DFT results

| formula | system | theory | remark | isotropic ⁸⁹Y hyperfine coupling a [MHz] | axial ⁸⁹Y hyperfine coupling b (A∥ = a + 2b) [MHz] |
|---|---|---|---|---|---|
| cubic yttrium sesquioxide | Al substitutional on Y (Al_Y), charge -1, spin 1/2, on the Y site with 6 O at a mean 2.28 Å, about C1 symmetry, nucleus: Y with 6 O at 2.22 to 2.47 Å, 3.77 Å from the atom with the most spin | PBEsol on HSE06 geometries | hardly checked against measurements for such a metal; the orbital term is left out, and may be large; the isotropic part lacks core polarization | -49.5 | -3.78 |